Simulation summary

rhombohedral CO3Sb (R-3m)
functional: MS-B86bl
electron effective mass: 0.38 electron masses

trigonal Al4As3Ga2P3 (P3m1)
functional: r²SCAN+D4
electron effective mass: 0.30 electron masses

monoclinic SeSnTe3Zn2 (Cm)
functional: HISS+SOC
electron effective mass: 0.15 electron masses

monoclinic ordered SiTe0.5S1.5 (Cm)
functional: r²SCAN+D4
electron effective mass: 0.81 electron masses

InGa2Al2P5 (I-4m2)
functional: DFT (r2SCAN)
electron effective mass: 0.31 electron masses

Na2PoI6 (I4/m)
functional: MVS
electron effective mass: 0.66 electron masses

monoclinic Cl4I2Tl2Zr (C2/m)
functional: WC
electron effective mass: 1.66 electron masses

cubic Hf3P4Rh4Ti (P-43m)
functional: DFT (r2SCAN)
electron effective mass: 0.56 electron masses